Computed values

| Formula | Symmetry | System | Method | Result |
|---|---|---|---|---|
| triclinic Zr2Si2Te3S4 | #2 | - | r2SCAN+rVV10 | density 3.98 g/cm³; energy above competing phases 36 meV/atom; cohesive energy 4.73 eV/atom |
| monoclinic LiBaLaWO6 | #7 | ion: O, by: vacancy, directions: 1 | a learned potential (on structures that it relaxed and DFT didn't) | migration barrier for O by vacancies along the easiest path, by a learned potential 1.33 eV |
| monoclinic V4CoNi3Cu4 | #10 | - | r2SCAN | largest atomic moment 1.14 μB; lead of parallel spins over the best other order -39.5 meV per magnetic atom |
| orthorhombic AlTi2O5 | #63 | - | r2SCAN | density 3.88 g/cm³; energy above competing phases 28 meV/atom; cohesive energy 6.65 eV/atom; states at Fermi level 0.26 per eV per atom |